DFT results

Task: estimate the r2SCAN shifted to the HSE06 gap result for KBiP4O12 (P21/c).
Answer: onset of direct absorption at 1 per μm 6.62 eV, calculated onset above band gap 0.08 eV, onset of direct absorption at 10 per μm 6.69 eV, direct absorption at 589 nm 0.00 per μm and efficiency of an ideal solar cell 0.5 μm thick by direct absorption 0.0 %

Task: estimate the DFT-r2SCAN result for SrPdAs (P-6m2).
Answer: mean interband ε2 from 800 to 2500 nm 8.5

Task: estimate the DFT-r2SCAN result for PaTc2Al (P4/mmm).
Answer: mean interband ε2 from 800 to 2500 nm 28

Task: estimate the DFT-r2SCAN result for SrCu2OSe (Cmcm).
Answer: field gradient Vzz (Se) -13.0 ×10²¹ V/m² and field gradient's asymmetry (Se) 0.83